The (10-1) surface of AgO (P21/c) was studied in DFT (r2SCAN), where its γ_surf equals 1.0 J m-2.